## CHf2N3Ti2 in Pmmm, at the lattice parameters of Hf2Zr2CN3
HSE06 results
near-Fermi-level density of states (DOS, window half-width ≈ 0.2 eV): 0.318 states/eV per atom

## Ag2AuIn in P4/mmm, at the lattice parameters of AuInSn2
r²SCAN results
near-Fermi-level density of states (DOS, window half-width ≈ 0.2 eV): 0.377 states/eV per atom

## Ag2AlZn5 in I4/mmm
PBEsol results
near-Fermi-level density of states (DOS, window half-width ≈ 0.2 eV): 0.315 states/eV per atom

## Ta4N3 in I4/mmm, +2.4% uniaxial strain along [001], other dimensions held
TM results
near-Fermi-level density of states (DOS, window half-width ≈ 0.2 eV): 0.300 states/eV per atom

## MgNiP in P4/nmm
LDA results
near-Fermi-level density of states (DOS, window half-width ≈ 0.2 eV): 0.508 states/eV per atom

## Co2MgSc2 in Immm, 1.5 GPa
HSE06 results
near-Fermi-level density of states (DOS, window half-width ≈ 0.2 eV): 0.381 states/eV per atom

## Au2In in I4/mmm
r²SCAN results
near-Fermi-level density of states (DOS, window half-width ≈ 0.2 eV): 0.311 states/eV per atom
average electron speed at the Fermi level: 12.01 10⁵ m/s
Hill-averaged shear modulus GH: 12.94 GPa
Young's modulus (Voigt–Reuss–Hill average): 37.21 GPa
elastic constant C11: 101.4 GPa
elastic constant C12: 80.27 GPa

## PdTi in P4/nmm, at the lattice parameters of TiAg
HSE06 results
near-Fermi-level density of states (DOS, window half-width ≈ 0.2 eV): 0.501 states/eV per atom
average electron speed at the Fermi level: 4.643 10⁵ m/s

## AgCuGa2 in I4/mmm
HSE06 results
near-Fermi-level density of states (DOS, window half-width ≈ 0.2 eV): 0.270 states/eV per atom
average electron speed at the Fermi level: 12.54 10⁵ m/s

## Ag3Bi2Ce in P-3m1
r²SCAN results
near-Fermi-level density of states (DOS, window half-width ≈ 0.2 eV): 0.031 states/eV per atom
spin polarization near EF: -26.18 %
largest atomic spin magnetic moment: 1.064 μ_B

## CrIrNiPt in Pmmm
r²SCAN results
near-Fermi-level density of states (DOS, window half-width ≈ 0.2 eV): 1.029 states/eV per atom
average electron speed at the Fermi level: 3.151 10⁵ m/s
spin polarization near EF: 46.66 %
largest atomic spin magnetic moment: 2.751 μ_B

## AsCu5Y in P4/mmm
HSE06 results
near-Fermi-level density of states (DOS, window half-width ≈ 0.2 eV): 0.309 states/eV per atom

## Mo2RhTa3 in P4/mmm
r²SCAN results
near-Fermi-level density of states (DOS, window half-width ≈ 0.2 eV): 0.613 states/eV per atom
unscreened plasma energy averaged over polarisation directions: 4.227 eV
Drude ħω_p (ab-plane component): 4.543 eV
ħω_p,c: 3.510 eV
directionally averaged resistivity–mean free path product: 13.36 10⁻¹⁶ Ω m²
basal-plane resistivity scaling figure of merit (ρ0λ): 11.57 10⁻¹⁶ Ω m²

## NTi in P6_3/mmc, starting prototype: NiAs
PBEsol results
near-Fermi-level density of states (DOS, window half-width ≈ 0.2 eV): 0.441 states/eV per atom
average electron speed at the Fermi level: 4.073 10⁵ m/s
unscreened plasma energy averaged over polarisation directions: 4.607 eV
Drude ħω_p (ab-plane component): 3.930 eV
ħω_p,c: 5.726 eV
directionally averaged resistivity–mean free path product: 10.27 10⁻¹⁶ Ω m²
experiment: NTi (Fm-3m): plasma energy = 7 eV

## CNNb2 in I4_1/amd
HISS results
near-Fermi-level density of states (DOS, window half-width ≈ 0.2 eV): 0.350 states/eV per atom

## CaIrLa2 in R3m, 6 GPa
r2SCAN+SOC results
near-Fermi-level density of states (DOS, window half-width ≈ 0.2 eV): 1.087 states/eV per atom
average electron speed at the Fermi level: 2.705 10⁵ m/s